Simulation summary

Task: estimate the LDA result for a sheet of rhombohedral Zr3VTe8 (space group R-3m, No. 166) (1 ML).
Answer: work function 5.2 eV

Q: What does LDA give for the (10-10) hexagonal YRhIn surface (space group P-62m, No. 189) (12.8-Å-thick slab)?
A: The work function is 3.1 eV.

Task: estimate the GGA-PBEsol result for the (10-10) trigonal CoAuCu4Sn6 surface (space group P-3m1, No. 164) (3.5-Å-thick slab).
Answer: work function 4.5 eV

Task: estimate the HISS result for the (110) cubic Ta2VFe surface (space group Fm-3m, No. 225) (10.8-Å-thick slab).
Answer: work function 4.8 eV

Task: estimate the HSE result for the (100) surface of Pt2Ni5 (space group C2/m) (4.0 Å film).
Answer: work function 4.7 eV

Task: estimate the HSE result for the (11-20) rhombohedral Sc2Pd3Sn2 surface (space group R3m, No. 160) (4.5-Å-thick slab).
Answer: work function 3.8 eV

Task: estimate the HSE06+D3(BJ) result for a sheet of orthorhombic TaWS4 (space group Pmmn, No. 59) (3 layers thick).
Answer: work function 6.1 eV

Task: estimate the GGA-PBEsol result for a (10-10)-oriented surface of hexagonal Ni2Si (dinickel silicide) (space group P-62m, No. 189) (16.6-Å-thick slab).
Answer: work function 5.0 eV
Measurements on Ni2Si (Pnma) find a work function of 4.94 eV.

Q: What does optB88-vdW give for a (10-11) film of Sr4In2Ga (about 14 Å thick (on the ordered crystal's own axes))?
A: The work function is 2.1 eV.

Task: estimate the r²SCAN result for the (100) tetragonal YPt2GaSi surface (space group P4/nmm, No. 129) (8.3-Å-thick slab).
Answer: work function 4.3 eV

Q: What does r²SCAN give for the (100) tetragonal YPt5Al2 surface (space group I4/mmm, No. 139) (8.1-Å-thick slab)?
A: The work function is 4.4 eV.

Task: estimate the r²SCAN result for the (010) monoclinic SrPt2As2 surface (space group P21/c, No. 14) (8.9-Å-thick slab).
Answer: work function 3.9 eV

Task: estimate the r²SCAN result for the (001) surface of Np2Se5 (space group P42/nmc) (10.3 Å film).
Answer: work function 4.7 eV

Task: estimate the HISS result for the (10-10) hexagonal ScCuGe surface (space group P-62m, No. 189) (5.6-Å-thick slab).
Answer: work function 3.3 eV

Task: estimate the HISS result for the (11-20) hexagonal Mo4GaGeC2 surface (space group P-6m2, No. 187) (7.7-Å-thick slab).
Answer: work function 4.2 eV

Task: estimate the LDA result for the (11-20) surface of InTeS2 (space group R-3m) (3.8 Å film) (remark: doubtful).
Answer: work function 5.3 eV

Q: What does GGA-PBEsol give for the (110) orthorhombic Ti2Pd3 surface (space group Cmcm, No. 63) (4.4-Å-thick slab)?
A: The work function is 4.0 eV.

Q: What does mBEEF give for S_Se (next to 2 Sn and 1 V) in a sheet of VSnSe4 (6.25% S-doped)?
A: The work function is 6.2 eV.

Q: What does r²SCAN give for the (010) surface of TaNbAu2 (space group Cmm2) (4.2 Å film)?
A: The work function is 4.5 eV.

Task: estimate the GGA-PBEsol result for the (110) surface of PuAs (space group Fm-3m) (12.2 Å film).
Answer: work function 3.3 eV

Q: What does LDA give for a sheet of monoclinic HfZrS2Te2 (space group C2/m, No. 12) (1 ML)?
A: The work function is 5.3 eV.

Task: estimate the GGA-PBEsol result for the (101) tetragonal Ba4AsP surface (space group P4/mmm, No. 123) (4.4-Å-thick slab).
Answer: work function 2.1 eV

Q: What does HSEsol give for the (100) tetragonal LaGa3Al surface (space group I4mm, No. 107) (6.7-Å-thick slab)?
A: The work function is 4.1 eV.

Q: What does r²SCAN give for the (10-10) hexagonal Sc2TiZn6 surface (space group P6/mmm, No. 191) (6.4-Å-thick slab)?
A: The work function is 4.2 eV.

Task: estimate the HSE result for the (110) tetragonal ScZr5Zn4 surface (space group P4/mmm, No. 123) (4.6-Å-thick slab).
Answer: work function 3.6 eV

Task: estimate the HSE result for a (110) film of Rh8Pt (about 11 Å thick ({100} on the underlying cubic axes), with Co for the outermost Rh) (remark: doubtful).
Answer: work function 3.7 eV

Q: What does HSE give for the (11-20) surface of Mn2Rh3Sb (space group P-3m1) (8.7 Å film)?
A: The work function is 4.6 eV.

Task: estimate the SCAN+rVV10 result for the (110) tetragonal MgHf2Zr surface (space group P4mm, No. 99) (4.4-Å-thick slab).
Answer: work function 3.8 eV

Task: estimate the HSE result for the (010) arsenopyrite-type iridium pernitride surface (9.8-Å-thick slab) (remark: doubtful: the k-mesh, or the interpolation on it, may be too coarse).
Answer: work function 4.8 eV

Task: estimate the r²SCAN+rVV10+SOC result for the (10-10) surface of LaPdGa (space group P-62m) (18.6 Å film).
Answer: work function 2.5 eV

Q: What does r²SCAN give for the (100) monoclinic AgCu9 surface (space group C2/m, No. 12) (8.1-Å-thick slab)?
A: The work function is 4.3 eV.

Task: estimate the r²SCAN+D3(BJ) result for the (010) orthorhombic La2Cu2O5 surface (space group Pbam, No. 55) (20.8-Å-thick slab).
Answer: work function 4.0 eV